Computed values

r²SCAN+D3(BJ)-ATM predicts that Sr2AlAsO6 (Fm-3m, No. 225) (uniaxial [111] strain of -1%) has a lowest optical phonon frequency at Γ (imaginary shown as negative) of 125.6 cm⁻¹, a ⟨ε_∞⟩ of 3.781, a directionally averaged long-wavelength refractive index of 1.944 and an optical anisotropy Δn (n_e − n_o) of -0.004.

HSE06 gives Sr2Pb4Te5S (C2/m) a lowest optical phonon frequency at Γ (imaginary shown as negative) of -27.26 cm⁻¹.

PBEsol predicts that Rb2HgO2 (I4/mmm, No. 139) (biaxial ε_∥ = -2%, (110) plane) has a lowest optical phonon frequency at Γ (imaginary shown as negative) of 53.01 cm⁻¹, an average κ_L at 300 K of 2.325 W m-1 K-1, a phonon thermal conductivity κ_ph in the plane normal to c at 300 K of 1.875 W m-1 K-1, a c-axis lattice thermal conductivity at 300 K of 3.222 W m-1 K-1 and a κ_l,avg (300 K, no isotope scattering) of 2.333 W m-1 K-1.

r²SCAN+rVV10 gives TaSn3S5Se3 (Pm, No. 6) a lowest optical phonon frequency at Γ (imaginary shown as negative) of 37.73 cm⁻¹.